Simulation summary

Formula & Symmetry & Method & Remark & Mixing energy relative to ZnSe and BeSe in the F-43m structure [meV/atom] \\
\hline
Be$_3$ZnSe$_4$ & No. 215 & HSE & doubtful: it includes the strain energy of another functional's geometry & 30.26 \\